First-principles data

At the VASP (PBE) level, TiC on 2.1 nm HfO2 and 0.7 nm SiO2, oxygen plane with 3 vacant, contact plane with 4 vacant, second plane with 3 N shows a transistor threshold voltage V_TH of 0.375 V, a log10 of the gate leakage current density of -5.66 A/cm², a channel charge Q_ch/q of 4.52 10¹²/cm² and an effective metal work function of 4.58 eV.
According to our DFT code (LDA), the HfN/HfO2 (1.8 nm)/SiO2 (0.7 nm) gate stack with 1 Al and 1 Y in the cap plane, 3 vacancies in the oxygen plane and 4 vacancies in the contact plane has a transistor threshold voltage V_TH of 0.131 V, a log10 of the gate leakage current density of -3.15 A/cm², an effective metal work function of 4.34 eV and an interfacial work of separation of 7.98 J m⁻².
At the VASP (PBE) level, TiN on 2.1 nm HfO2 and 0.5 nm SiO2, oxygen plane with 2 N and 1 vacant, contact plane with 4 Hf shows a transistor threshold voltage V_TH of -0.196 V, a log10 of the gate leakage current density of -1.90 A/cm², a channel charge Q_ch/q of 16.5 10¹²/cm² and an effective metal work function of 4.00 eV.
At the VASP (PBE) level, the MoC gate on 1.8-nm-thick HfO2 and 0.4-nm-thick SiO2 with a capping plane containing 1 Sc and an oxygen plane containing 3 N shows a transistor threshold voltage V_TH of 0.532 V, a log10 of the gate leakage current density of -3.25 A/cm² and an effective metal work function of 4.72 eV.
According to our DFT code (PBE), the TaC gate on 1.4 nm HfO2 with a 0.5 nm SiO2 interfacial layer, 3 N in the oxygen plane and 3 Ru in the plane of contact has a transistor threshold voltage V_TH of 0.295 V, a channel charge Q_ch/q of 8.09 10¹²/cm², an effective metal work function of 4.48 eV and an interfacial work of separation of 5.43 J m⁻².
According to VASP (PBE), the WC gate on 1.8 nm of HfO2 over 0.5 nm of interfacial SiO2 (2 Y in the atomic plane of the cap) has a transistor threshold voltage V_TH of 0.941 V, a log10 of the gate leakage current density of -9.03 A/cm², a channel charge Q_ch/q of 0.000114 10¹²/cm² and an effective metal work function of 5.14 eV.
According to drift-diffusion with the PBEsol/HSE06 barrier, the ZrN gate on 1.9 nm HfO2 with a 0.7 nm SiO2 interfacial layer, 3 N in the oxygen plane and 4 Ga in the plane of contact has a transistor threshold voltage V_TH of 0.708 V.